{"formula": "spinel Co2MgO4", "xc": "HSEsol", "theoretical band-gap energy [eV]": 3.97}
{"formula": "Mn6CrTi5", "sg": "Immm, #71", "case": "pressure: 5 GPa", "xc": "r2SCAN meta-GGA", "theoretical band-gap energy [eV]": 0.00}
{"formula": "PtCu5TaTi", "sg": "Pmm2, #25", "xc": "HISS", "theoretical band-gap energy [eV]": 0.00}
{"formula": "Pb7Se6Te", "sg": "C2/m, #12", "xc": "r2SCANh", "theoretical band-gap energy [eV]": 1.05}
{"formula": "Pu5Si3", "sg": "I4/mcm, #140", "xc": "DFT-LDA", "theoretical band-gap energy [eV]": 0.00}
{"formula": "zinc-blende SiGe", "case": "+2% uniaxial deformation along [001], cell otherwise fixed", "xc": "HSE06 hybrid DFT", "theoretical band-gap energy [eV]": 1.04, "lab value": "Si0.5Ge0.5 (alloy, amorphous): optical gap = 1.43 eV (film, hydrogenated a-Si,Ge:H, about 50 at.% Ge, magnetron sputtered, Tauc plot)"}
{"formula": "C7H3F2N", "sg": "P2_1/m, #11", "xc": "rVV10", "theoretical band-gap energy [eV]": 3.18}
{"formula": "Al3Ir2RuSc3", "sg": "P-62m, #189", "case": "-2.4% uniaxial deformation along [0001]", "xc": "vdW-DF3-opt1", "theoretical band-gap energy [eV]": 0.00}
{"formula": "HCl3", "sg": "P2_1/m, #11", "xc": "ωB97X", "theoretical band-gap energy [eV]": 8.84}
{"formula": "RhRbSe2", "sg": "R-3m, #166", "xc": "DFT (PBEsol)", "theoretical band-gap energy [eV]": 0.68}
{"formula": "C3H5NTe2", "sg": "P-1", "xc": "HSE06+D3", "theoretical band-gap energy [eV]": 2.80}
{"formula": "U2NiZnSn2", "sg": "P-6m2", "case": "+1% biaxial strain in the (0001) plane", "xc": "HSE06 hybrid DFT", "theoretical band-gap energy [eV]": 0.00}
{"formula": "LaYAg3Zn", "sg": "Cm", "xc": "r2SCAN meta-GGA", "theoretical band-gap energy [eV]": 0.00}
{"formula": "CuY3S6", "sg": "P-1, #2", "xc": "TPSSh", "theoretical band-gap energy [eV]": 0.63}
{"formula": "V2NbGe6", "sg": "C222, #21", "case": "(010) plane strained biaxially by -2.25%, remaining dimensions unchanged", "xc": "DFT (PBEsol)", "theoretical band-gap energy [eV]": 0.00}
{"formula": "Hg4MgSe2Te3", "sg": "C2/m, #12", "xc": "DFT (PBEsol)", "theoretical band-gap energy [eV]": 0.00}
{"formula": "C9H5N", "sg": "P-1, #2", "case": "(010) biaxial strain, ε = -1.5%", "xc": "HSE06+D3(BJ)", "theoretical band-gap energy [eV]": 3.78}
{"formula": "C24H20O4", "sg": "P2_1/c, #14", "case": "pressure: 2 GPa", "xc": "HSE06+D3(BJ)", "theoretical band-gap energy [eV]": 0.76}
{"formula": "ZnMgSe2", "sg": "P-6m2, #187", "case": "+2% uniaxial deformation along [0001]", "xc": "PBEsol+D3(BJ)", "remark": "doubtful: so small a gap may close between the k-points", "theoretical band-gap energy [eV]": 0.05}
{"formula": "PbCsI3", "sg": "Cmcm, #63", "xc": "PBEsol0", "theoretical band-gap energy [eV]": 3.75}
{"formula": "C16F8I2", "sg": "P2_1/c, #14", "case": "pressure: 2 GPa", "xc": "TASK", "theoretical band-gap energy [eV]": 2.43}
{"formula": "antiperovskite AlTi3N", "case": "(111) plane strained biaxially by +3%, remaining dimensions unchanged", "xc": "vdW-DF2", "theoretical band-gap energy [eV]": 0.00}
{"formula": "Fe2Si8As3P5", "sg": "P1, #1", "case": "P1-ordered, unlike-pair fraction 58%", "xc": "HSEsol", "theoretical band-gap energy [eV]": 1.78}
{"formula": "C12H8N2Se4", "sg": "P-1", "xc": "HSE06+D3(BJ)", "theoretical band-gap energy [eV]": 1.20}